First-principles data

With DFT (r2SCAN), we obtain for NiCoPd2Ca2P4 (C222) a volume of 15 Å³/atom.